formula & space group & system & functional & remark & result \\
\hline
TiNiZn$_{5}$ & #123 & biaxially strained by +2.4% in the (001) plane & revTPSS & - & average DOS within approximately ±0.2 eV of the Fermi level 0.393 states/eV per atom \\
V$_{5}$Ru$_{3}$ & #123 & - & r²SCAN+SOC & - & average DOS within approximately ±0.2 eV of the Fermi level 1.041 states/eV per atom \\
In$_{2}$CoAu$_{3}$Sn$_{3}$ & #156 & - & HSE & not the ground state & average DOS within approximately ±0.2 eV of the Fermi level 0.283 states/eV per atom; spin polarization near the Fermi level -8.13 %; largest single-site spin moment (m$_{max}$) 2.568 μ_B \\
CmPt2 & Fd-3m & at 3 GPa & GGA-PBEsol & - & average DOS within approximately ±0.2 eV of the Fermi level 0.498 states/eV per atom; largest single-site spin moment (m$_{max}$) 6.677 μ_B \\
V$_{3}$Pd$_{2}$Pt & #123 & - & HSE & - & average DOS within approximately ±0.2 eV of the Fermi level 0.525 states/eV per atom \\
TaCo$_{2}$ & #227 & constrained to the PuCo$_{2}$ lattice & optPBE-vdW & - & average DOS within approximately ±0.2 eV of the Fermi level 1.508 states/eV per atom; spin polarization near the Fermi level -21.15 %; largest single-site spin moment (m$_{max}$) 0.353 μ_B \\
Ti$_{2}$NiZn$_{5}$ & #139 & biaxially strained by +1% in the (110) plane & HSE & - & average DOS within approximately ±0.2 eV of the Fermi level 0.475 states/eV per atom; E(ε) − E(0) 1.164 meV/atom; mean in-plane normal stress in the tension-positive convention 1.364 GPa \\
MnCoCd2 & P4/mmm & - & PBEsol+SOC & - & average DOS within approximately ±0.2 eV of the Fermi level 0.726 states/eV per atom; largest single-site spin moment (m$_{max}$) 3.509 μ_B; largest absolute orbital contribution to an atom's magnetic moment 0.091 μ_B \\
HfPd2In & P4/mmm & - & r²SCAN+SOC & - & average DOS within approximately ±0.2 eV of the Fermi level 0.564 states/eV per atom \\
YIr$_{2}$Ge$_{2}$ & #129 & - & optB86b-vdW & - & average DOS within approximately ±0.2 eV of the Fermi level 0.450 states/eV per atom \\
La2CoSiGe & Cm & -2.4% uniaxial strain along [100] & N12 & - & average DOS within approximately ±0.2 eV of the Fermi level 0.828 states/eV per atom \\
Cd$_{3}$S$_{2}$Te & #71 & - & GGA-PBEsol & - & average DOS within approximately ±0.2 eV of the Fermi level 0.135 states/eV per atom; Hill shear modulus 31.30 GPa; polycrystalline Young's modulus (Hill) 81.90 GPa; ν$_{H}$ 0.308; speed of sound (longitudinal, polycrystalline) 4.138 km/s; transverse sound velocity v$_{t}$ of the polycrystalline aggregate 2.179 km/s \\
Sc$_{2}$TiCu & #123 & - & HSE & - & average DOS within approximately ±0.2 eV of the Fermi level 0.835 states/eV per atom; mean Fermi velocity ⟨v$_{F}$⟩ 3.122 10⁵ m/s \\
Hf5Pt3 & P4/mmm & - & r²SCAN & - & average DOS within approximately ±0.2 eV of the Fermi level 0.571 states/eV per atom \\
YCo2NiGa4 & R-3m & - & LDA & - & average DOS within approximately ±0.2 eV of the Fermi level 0.576 states/eV per atom \\
Cu3Ag & I4/mmm & - & AM05 & - & average DOS within approximately ±0.2 eV of the Fermi level 0.281 states/eV per atom; mean Fermi velocity ⟨v$_{F}$⟩ 11.27 10⁵ m/s \\